Calculated properties

[ωB97M-V//ωB97X-D3(BJ)] gas-phase dipolar dissociation e⁻ + SeO → Se⁺ + O⁻ + e⁻ (remark: not checked against measurements): thermochemical threshold E_th(0 K) = 12.52 eV
[ωB97M-V//ωB97X-D3(BJ)] gas-phase dissociative electron attachment e⁻ + Hmmp → CH3OCH2C(CH3)OH⁻ + CH3, parent molecule: 1-methoxy-2-methyl-2-propanol (remark: not checked against measurements): thermochemical threshold E_th(0 K) = 3.54 eV